First-principles data

| formula | case | functional | remark | result |
|---|---|---|---|---|
| the aqueous reaction HF + SiH2(OH)2 → SiHF(OH)2 + H2 | undissociated molecules at 1 mol/L in pure water, no explicit solvent | ωB97M-V/SMD//B3LYP-D4 | checked against only a few measurements; the continuum hydrates HF too weakly | reaction free energy at 25 °C -127.2 kJ/mol; ΔrE (electronic) -122.0 kJ/mol |
| reaction HCl + Ga(OH)2(NHGaCl2(H2O))(H2O) → Ga(OH)2(NH2)(H2O) + GaCl3(H2O) in water | undissociated molecules at 1 mol/L in pure water, no explicit solvent | DLPNO-CCSD(T)/CBS//B3LYP-D4 plus ωB97M-V/SMD solvation | checked against only a few measurements | reaction free energy at 25 °C -59.8 kJ/mol |
| the aqueous reaction H2O2 + Si(OSiH3)3(NHSiH3) → SiH3(NH2) + Si(OOH)(OSiH3)3 | undissociated molecules at 1 mol/L in pure water, no explicit solvent | ωB97M-V/SMD//B3LYP-D4 | checked against only a few measurements | reaction free energy at 25 °C -9.7 kJ/mol; ΔrE (electronic) -5.5 kJ/mol |
| the aqueous reaction HCl + Sn(OH)3(OSnF(OH)2) → SnFCl(OH)2 + Sn(OH)4 | undissociated molecules at 1 mol/L in pure water, no explicit solvent | ωB97M-V/SMD//B3LYP-D4 | checked against only a few measurements | reaction free energy at 25 °C -59.3 kJ/mol; ΔrE (electronic) -48.1 kJ/mol |